First-principles data

Crystal	System	Functional	Remark	Result
loss of one F atom from adsorbed SiCl₃F to the Co/Si-terminated CoSi₂(110) surface, leaving SiCl₃* and F*	-	rev-vdW-DF2	not checked against measurements	reaction energy for separately adsorbed reactants and products -0.61 eV
pristine Mo(110) slab	band of the symmetric Mo-N stretch of N bonded to two C and two Mo (mixed with the motion of the slab's own bonds; one mode per cell) at the reacting site before the step NMe2* → MeN=CH2* + H* (earlier: NMe2 is adsorbed alone), simulation cell of 1.1 nm²	DFT (PBEsol)	not checked against measurements	out-of-plane IR intensity per cell 1.8 km/mol
amorphous Al2O3 between TaN(001) electrodes	mean line of the regular Al atoms 3 to 5.5 Å from the metal in the amorphous Al2O3 in a stack	LAK ΔSCF on r2SCAN geometries	one small model of the interface; the stack has a lower, rebuilt form; the oxide's binding energies are probably too high	Al 2p BE (vs. E_F, calibrated to one measured line) 76.30 eV
the reaction Al(N(CH3)2)2(Me-amd)* → Al(N(CH3)2)2* + Me-amd* on Al/Ru-terminated RuAl(110)	Me-amd: N,N'-dimethylacetamidinate	r2SCAN+rVV10//rev-vdW-DF2	the same calculation in rev-vdW-DF2 missed its lab check; the slab's lower magnetic state isn't used	intrinsic activation energy of the surface step, from the adsorbed reactant 0.36 eV; apparent activation energy relative to the gas-phase reactant -2.68 eV
hydroxylated anatase TiO2(001), with 4.7 terminal OH per nm²	N atom (in C8H25N4Ti; bonded to H, 2 C and Ti; donating an H bond to O) of reacted Ti(NMe2)4 (turned into C8H25N4Ti (with H from the slab, on O)), coverage 0.78 per nm²	PBEsol ΔSCF on r2SCAN+rVV10 geometries	its lab check passed, but had no case like this; the real surface's full reconstruction is left out; other products may be lower	N 1s BE (vs. E_vac of the adsorbate-free surface, one-point calibration to experiment) 405.63 eV
orthorhombic Hf0.5Zr0.5O2 between TiN(111) electrodes with 5.6 more O per nm²	Ti atom (bonded to 5 N at 2.04 to 2.14 Å; 2.2 Å from the defect's centre; 2.3 Å into the electrode from the electrode's outer plane that the polarization points towards) at an N vacancy (3.5 Å into the electrode from the electrode's outer plane that the polarization points towards) in a stack	LAK ΔSCF on r2SCAN geometries	atoms' shifts narrowly missed their lab check; one small model of the interface; the oxide has a head-to-head domain wall	Ti 2p3/2 BE (vs. E_F, calibrated to one measured line) 454.76 eV; Ti 2p binding energy shift with respect to the average peak position within the electrode without the defect -0.26 eV
amorphous indium zinc oxide with an atomic In:Zn ratio of 1:5	Zn atom (neighbours O at 1.90, 1.99 and 2.10 Å; H at 1.61 Å; nearest metal Zn at 2.63 Å; 1.61 Å from the defect) at an O vacancy holding one H (charge +1; as H on metal; the missing O was bonded to 1 In and 3 Zn; nearest metals Zn at 2.1 Å, Zn at 2.2 Å, Zn at 2.4 Å, In at 2.4 Å and Zn at 3.1 Å)	r2SCAN ΔSCF	not checked against measurements; a learned potential made the glass; without the cell's charged background, about 0.2 eV higher per unit of positive charge	Zn 2p XPS binding energy shift vs. the mean over Zn atoms in the defect-free film 0.29 eV
an O vacancy near the interface of amorphous SiO2 on β-Ga2O3(-201)	3.0 Å into the β-Ga2O3 from interface 2, at a site bonded to 4 Ga	DFT (r2SCAN)	one site in one model; one charge is only metastable; includes a wider rearrangement of the stack; not converged with the cell's size; the same calculation in HSE06 missed its lab check	(+2/+1) charge-state transition level above the valence-band edge of β-Ga₂O₃ 3.11 eV
gaseous SbH2(NHtBu)⁺	doublet, cation of: (tert-butylamido)dihydridoantimony	ωB97X-D3(BJ)	the ion is at best metastable	Sb–H distance (center to ligand) 1.694 angstrom; R_Sb–N 2.082 angstrom; angle between two Sb–H bonds 95 degrees; smallest ∠(H–Sb–N) 90 degrees; max. bond angle H-Sb-N 93 degrees
hydroxylated hexagonal La₂O₃(0001) with a surface OH concentration of 10.0 × 10¹⁴ cm⁻²	surface O atom (bonded to 2 La, and to Ta of the adsorbate; level with the adsorbate-free surface's top heavy atom) beside the adsorbed product of the step O-Ta(NMe2)4* + H2O → O-Ta(NMe2)3(OH)* + HNMe2 (earlier: Ta(NMe2)5 binds at O-H and loses NMe2 as HNMe2), θ = 0.83 nm⁻²	HSE06 ΔSCF on r2SCAN+rVV10 geometries	its lab check passed, but had no case like this; one of several forms of this termination; the surface is metastable, as it has a lower form; the substrate's O line converged slowly; the product may have lower forms; a little less sure, as it converged slowly	O 1s binding energy shift relative to the substrate peak 0.74 eV
wurtzite AlN	P_Al, total magnetization (μB): 1 for q = +1, 0 for q = 0, metastable minimum for q = 0	HISS + one-dimensional multiphonon theory with HSE06 coupling	one charge is never the lowest (negative U); one vibration describes it poorly; such values missed their lab check badly, and real capture can be far faster	electron capture cross-section σ_n at 300 K via direct multiphonon emission, defect charge q = +1 before capture 1.1e-13 cm²
Ta occupying a Sc site at the coincidence-site-lattice Σ3 (112)[11̄0] symmetric tilt boundary in L1_2 Al₃Sc	Sc substitutional site, 0.9 Å off the boundary plane, 1 solute/1.64 nm²	DFT (r2SCAN)	not checked against measurements	energy change on moving the solute from a substitutional site in bulk Al₃Sc to the segregation site -0.19 eV